Within PBEsol on HSE06 geometries, the Sc–Ta complex (ScZr–TaZr) in monoclinic zirconia (#14) (charge +1, spin 1/2, about C1 symmetry, nucleus: Ta with 7 O at 1.94 to 2.22 Å, part of the defect, 4.83 Å from the atom with the most spin) (remark: transition-metal guests' couplings missed their lab check; the PAW potential made test molecules' isotropic parts too large; the isotropic part lacks core polarization) is found to have an isotropic hyperfine coupling constant of ¹⁸¹Ta of -1.41 MHz.
Ta on Sn's site next to Zn on Sn's site in rutile SnO2 (P42/mnm) (charge 0, spin 1/2, about Cs symmetry, nucleus: Ta with 6 O at 1.86 to 2.09 Å, part of the defect, 4.92 Å from the atom with the most spin) was studied in DD-PBE0 on HSE06 geometries (remark: transition-metal guests' couplings missed their lab check; the PAW potential made test molecules' isotropic parts too large; the isotropic part lacks core polarization), where its isotropic hyperfine coupling constant of ¹⁸¹Ta equals 0.22 MHz.
The Al–Ta complex (AlZr–TaHf) in ordered Hf0.5Zr0.5O2 (#7) (polar orthorhombic phase, Hf and Zr in alternate (001) planes, charge +1, spin 1/2, about C1 symmetry, nucleus: Ta with 7 O at 1.93 to 2.22 Å, part of the defect, 3.25 Å from the atom with the most spin) was studied in DD-PBE0 on HSE06 geometries (remark: transition-metal guests' couplings missed their lab check; a lower, rearranged state exists; the PAW potential made test molecules' isotropic parts too large; the isotropic part lacks core polarization), where its isotropic hyperfine coupling constant of ¹⁸¹Ta equals -4.15 MHz.